Calculated properties

We ran r²SCAN on a Ga atom (bonded to 5 O; 3.66 Å from the defect) at interstitial H (charge +1; as a hydroxyl; nearest metals Zn at 2.2 Å, In at 2.6 Å, Ga at 2.7 Å, In at 2.8 Å and Ga at 2.9 Å) in amorphous InGaZnO4 (remark: not checked against measurements; a learned potential made the glass; without the cell's charged background, about 0.2 eV higher per unit of positive charge; with the core hole its sign may differ) and found that its initial-state Ga 1s binding-energy shift (relative to its element's mean in the defect-free film) is -0.12 eV and its initial-state Ga 1s binding-energy shift (relative to the same atom without the defect) is -0.17 eV.

We ran r²SCAN on a Ga atom (bonded to 5 O; 3.61 Å from the defect) at interstitial H (charge -1; as H on metal; nearest metals Ga at 1.7 Å, In at 2.0 Å, Ga at 3.3 Å, In at 3.3 Å and In at 3.4 Å) in non-crystalline In-Ga oxide of metal composition In:Ga = 1:1 (remark: not checked against measurements; a learned potential made the glass; usually not the lowest form at this charge; without the cell's charged background, about 0.2 eV higher per unit of positive charge; with the core hole its sign may differ) and found that its initial-state Ga 1s binding-energy shift (relative to its element's mean in the defect-free film) is -0.02 eV and its initial-state Ga 1s binding-energy shift (relative to the same atom without the defect) is -0.15 eV.

We ran r²SCAN on a Ga atom (bonded to 4 O; to 5 O without the defect; 2.48 Å from the defect) at an O vacancy (charge 0; the missing O was bonded to 3 Ga; nearest metals Ga at 1.5 Å, Ga at 1.6 Å, Ga at 2.5 Å, Ga at 3.3 Å and Ga at 3.3 Å) in amorphous Ga2O3 (remark: not checked against measurements; a learned potential made the glass; with the core hole its sign may differ) and found that its initial-state Ga 1s binding-energy shift (relative to its element's mean in the defect-free film) is 0.51 eV and its initial-state Ga 1s binding-energy shift (relative to the same atom without the defect) is 0.20 eV.

When a Ga atom (bonded to 4 O; 2.94 Å from the defect) at an O vacancy (charge +2; the missing O was bonded to 2 In, 1 Ga and 1 Zn; nearest metals In at 2.3 Å, In at 2.3 Å, Zn at 2.5 Å, Ga at 2.9 Å and In at 3.3 Å) in amorphous In-Ga-Zn oxide (In:Ga:Zn = 5:1:3) is calculated with r²SCAN (remark: not checked against measurements; a learned potential made the glass; the structure isn't a minimum in HSE06; includes a lasting rearrangement of the glass; without the cell's charged background, about 0.2 eV higher per unit of positive charge; with the core hole its sign may differ), the initial-state Ga 1s binding-energy shift (relative to its element's mean in the defect-free film) is 0.27 eV and the initial-state Ga 1s binding-energy shift (relative to the same atom without the defect) is 0.08 eV.

We ran r²SCAN on a Ga atom (bonded to 5 O; 3.89 Å from the defect) at an O vacancy holding one H (charge +1; as H on metal; the missing O was bonded to 3 Ga; nearest metals Ga at 1.9 Å, Ga at 2.3 Å, Ga at 2.3 Å, Zn at 2.5 Å and Ga at 3.4 Å) in amorphous InGaZnO_x (In/Ga/Zn molar ratio 1/2/1) (remark: not checked against measurements; a learned potential made the glass; without the cell's charged background, about 0.2 eV higher per unit of positive charge; with the core hole its sign may differ) and found that its initial-state Ga 1s binding-energy shift (relative to its element's mean in the defect-free film) is -0.01 eV and its initial-state Ga 1s binding-energy shift (relative to the same atom without the defect) is -0.06 eV.

We ran r²SCAN on a Ga atom (neighbours O at 1.84, 1.92, 1.96 and 1.99 Å; H at 1.80 Å; nearest metal Zn at 2.87 Å; 1.8 Å from the defect) at an O vacancy holding one H (charge +1; as H on metal; the missing O was bonded to 2 In and 1 Ga; nearest metals Ga at 1.8 Å, In at 2.1 Å, In at 2.2 Å, Ga at 3.1 Å and Ga at 3.2 Å) in amorphous InGaZnO_x (In/Ga/Zn molar ratio 1/3/2) (remark: not checked against measurements; a learned potential made the glass; without the cell's charged background, about 0.2 eV higher per unit of positive charge; with the core hole its sign may differ) and found that its initial-state Ga 1s binding-energy shift (relative to its element's mean in the defect-free film) is 0.94 eV and its initial-state Ga 1s binding-energy shift (relative to the same atom without the defect) is 0.72 eV.

When a Ga atom (bonded to 4 O; 3.15 Å from the defect) at an O vacancy (charge +2; the missing O was bonded to 2 In and 2 Ga; nearest metals Ga at 2.0 Å, In at 2.4 Å, In at 3.0 Å, Ga at 3.1 Å and In at 3.3 Å) in non-crystalline In-Ga oxide of metal composition In:Ga = 1:5 is calculated with r²SCAN (remark: not checked against measurements; a learned potential made the glass; includes a lasting rearrangement of the glass; without the cell's charged background, about 0.2 eV higher per unit of positive charge; with the core hole its sign may differ), the initial-state Ga 1s binding-energy shift (relative to its element's mean in the defect-free film) is -0.02 eV and the initial-state Ga 1s binding-energy shift (relative to the same atom without the defect) is 0.38 eV.

We ran r²SCAN on a Ga atom (bonded to 5 O; to 4 O without the defect; 2.46 Å from the defect) at interstitial H (charge +1; as a hydroxyl; nearest metals Ga at 2.3 Å, Zn at 2.4 Å, Ga at 2.5 Å, Ga at 2.9 Å and In at 3.3 Å) in amorphous InGaZnO_x (In/Ga/Zn molar ratio 2/1/2) (remark: not checked against measurements; a learned potential made the glass; includes a lasting rearrangement of the glass; without the cell's charged background, about 0.2 eV higher per unit of positive charge; with the core hole its sign may differ) and found that its initial-state Ga 1s binding-energy shift (relative to its element's mean in the defect-free film) is -0.06 eV and its initial-state Ga 1s binding-energy shift (relative to the same atom without the defect) is 0.00 eV.

We ran r²SCAN on a Ga atom (with a share of the trapped electrons; neighbours O at 1.88, 1.89 and 1.94 Å; nearest metal Zn at 2.75 Å; 1.46 Å from the defect) at an O vacancy (charge 0; the missing O was bonded to 2 In, 1 Ga and 1 Zn; nearest metals Ga at 1.5 Å, In at 1.9 Å, Zn at 2.0 Å, In at 2.6 Å and Ga at 3.0 Å) in amorphous In-Ga-Zn oxide (In:Ga:Zn = 3:1:2) (remark: not checked against measurements; a learned potential made the glass; with the core hole its sign may differ) and found that its initial-state Ga 1s binding-energy shift (relative to its element's mean in the defect-free film) is 0.30 eV and its initial-state Ga 1s binding-energy shift (relative to the same atom without the defect) is 0.38 eV.

We ran r²SCAN on a Ga atom (bonded to 5 O; 2.49 Å from the defect) at interstitial H (charge +1; as a hydroxyl; nearest metals Ga at 2.5 Å, Ga at 2.5 Å, Zn at 2.5 Å, Zn at 2.5 Å and Ga at 2.6 Å) in non-crystalline Ga-Zn oxide of metal composition Ga:Zn = 5:1 (remark: not checked against measurements; a learned potential made the glass; includes a lasting rearrangement of the glass; without the cell's charged background, about 0.2 eV higher per unit of positive charge; with the core hole its sign may differ) and found that its initial-state Ga 1s binding-energy shift (relative to its element's mean in the defect-free film) is -0.35 eV and its initial-state Ga 1s binding-energy shift (relative to the same atom without the defect) is -0.23 eV.

When a Ga atom (bonded to 5 O; to 4 O without the defect; 3.74 Å from the defect) at interstitial H (charge -1; as H on metal; nearest metals Ga at 1.7 Å, Ga at 1.8 Å, Ga at 3.2 Å, Ga at 3.3 Å and Ga at 3.6 Å) in non-crystalline Ga-Zn oxide of metal composition Ga:Zn = 2:1 is calculated with r²SCAN (remark: not checked against measurements; a learned potential made the glass; usually not the lowest form at this charge; includes a lasting rearrangement of the glass; without the cell's charged background, about 0.2 eV higher per unit of positive charge; with the core hole its sign may differ), the initial-state Ga 1s binding-energy shift (relative to its element's mean in the defect-free film) is -0.04 eV and the initial-state Ga 1s binding-energy shift (relative to the same atom without the defect) is -0.60 eV.

When a Ga atom (bonded to 5 O; 3.44 Å from the defect) at an O vacancy (charge +2; the missing O was bonded to 1 In and 2 Ga; nearest metals Ga at 2.1 Å, In at 2.3 Å, Ga at 2.8 Å, In at 3.4 Å and Ga at 3.4 Å) in non-crystalline In-Ga oxide of metal composition In:Ga = 3:1 is calculated with r²SCAN (remark: not checked against measurements; a learned potential made the glass; includes a lasting rearrangement of the glass; without the cell's charged background, about 0.2 eV higher per unit of positive charge; with the core hole its sign may differ), the initial-state Ga 1s binding-energy shift (relative to its element's mean in the defect-free film) is 0.01 eV and the initial-state Ga 1s binding-energy shift (relative to the same atom without the defect) is 0.22 eV.

We ran r²SCAN on a Ga atom (bonded to 4 O; 3.60 Å from the defect) at an O vacancy holding two H (charge +2; as one H on metal and a hydroxyl; the missing O was bonded to 3 In and 1 Ga; nearest metals In at 2.1 Å, Ga at 2.1 Å, In at 2.4 Å, In at 2.6 Å and In at 3.3 Å) in non-crystalline In-Ga oxide of metal composition In:Ga = 2:1 (remark: not checked against measurements; a learned potential made the glass; without the cell's charged background, about 0.2 eV higher per unit of positive charge; with the core hole its sign may differ) and found that its initial-state Ga 1s binding-energy shift (relative to its element's mean in the defect-free film) is 0.26 eV and its initial-state Ga 1s binding-energy shift (relative to the same atom without the defect) is -0.01 eV.